{"formula": "Pt3Pd2", "sg": "P-3m1", "xc": "HSE", "E_f [eV atom⁻¹]": 0.0}
{"formula": "tetragonal PdNiIn2 intermetallic", "sg": "P4/mmm, #123", "xc": "HSE", "remark": "doubtful: it includes the strain energy of another functional's geometry", "E_f [eV atom⁻¹]": -0.5}
{"formula": "hexagonal AsGeHf4N2", "sg": "P-6m2, #187", "xc": "GGA-PBEsol", "E_f [eV atom⁻¹]": -1.3}
{"formula": "monoclinic Cl2F4Rb2Zr", "sg": "C2/m, #12", "xc": "SevenNet-0 (machine-learned potential)", "E_f [eV atom⁻¹]": -2.9}
{"formula": "monoclinic Ca5N4SeSr3", "sg": "Cm, #8", "xc": "r²SCAN+D3(BJ)-ATM", "E_f [eV atom⁻¹]": -1.0}
{"formula": "monoclinic Mn3S2Te2Zn", "sg": "Pm, #6", "xc": "r²SCAN+rVV10", "remark": "doubtful: it includes the strain energy of another functional's geometry", "E_f [eV atom⁻¹]": -0.8}
{"formula": "monoclinic Cu2PbSe2SiTe2", "sg": "C2, #5", "xc": "GGA-PBEsol", "E_f [eV atom⁻¹]": -0.2}
{"formula": "HgZn4Se3Te2", "sg": "R3m", "xc": "N12", "E_f [eV atom⁻¹]": -0.4}
{"formula": "cubic LiLuPtSn intermetallic", "sg": "F-43m, #216", "xc": "r²SCAN", "E_f [eV atom⁻¹]": -1.0}
{"formula": "trigonal S3Se5Sn3W", "sg": "P3m1, #156", "xc": "rVV10", "E_f [eV atom⁻¹]": -0.3}
{"formula": "NbSi2C3", "sg": "P3m1", "xc": "vdW-DF", "E_f [eV atom⁻¹]": 0.0}
{"formula": "Hf4SSe7", "sg": "P3m1", "xc": "BEEF-vdW", "E_f [eV atom⁻¹]": -1.4}